Simulation summary

Within DFT (r2SCAN), a (100) slab of GaAl2P2Sb (space group No. 119) (slab thickness = 8.0 Å) is found to have a calculated band gap of 0.93 eV.